crystal, symmetry, system, functional, remark, result
ordered PbZr0.5Ti0.5O3, R3m, "Br atom occupying an O lattice site (Br(O)), site 9b, coordination Ti ×1, Zr ×1, d_avg = 2.05 Å, growth conditions minimizing the defect's E_form, μ_Br − μ_Br(element) = -1.92 eV, μ_O − μ_O(element) = -2.49 eV", r²SCAN with HSE06 band edges, not converged with the cell's size; not checked against measurements, formation energy at the VBM for charge state +1 1.11 eV; formation energy for E_F in the middle of the band gap 3.05 eV
wurtzite cadmium sulfide, P63mc, "Ar at an interstitial site (Ar(i)), dopant-favourable growth limit, μ_Ar − μ_Ar(elemental) = 0 eV", r²SCAN+rVV10 with HSE06 band edges, a lower state may be missing; not checked against measurements, formation energy at the VBM for charge state 0 2.09 eV; formation energy for E_F in the middle of the band gap 2.09 eV
In3AlAs4, P-43m, "Ag on In's site, an ordered alloy, in the growth that favours it most, with chemical potentials relative to the elements of 0 eV for Ag and -0.72 eV for In", r²SCAN+rVV10 with HSE06 band edges, not checked against measurements, formation energy at the VBM for charge state -1 2.11 eV; formation energy at the VBM for charge state -2 2.95 eV; formation energy for E_F in the middle of the band gap 1.59 eV
As2Se3, C2/m, "Sc on As's site, on the 4i site with 6 Se neighbours at a mean 2.68 Å, in the growth that favours it most, with chemical potentials relative to the elements of -4.64 eV for Sc and 0 eV for As", r²SCAN+rVV10 with HSE06 band edges, not checked against measurements, formation energy at the VBM for charge state +2 0.52 eV; formation energy at the VBM for charge state 0 0.06 eV; formation energy for E_F in the middle of the band gap 0.06 eV